First-principles data

Task: estimate the DFT-HSE06 result for a Li_Sb center in stibnite antimony trisulfide (Wyckoff position 4c, coordinated by 6 S at an average distance of 2.84 Å).
Answer: Li–S nearest-neighbour bond length for charge 0 2.45 Å, displacement of Li from the lattice site in charge state 0 0.38 Å, Li–S nearest-neighbour bond length for charge -2 2.45 Å and displacement of Li from the lattice site in charge state -2 0.55 Å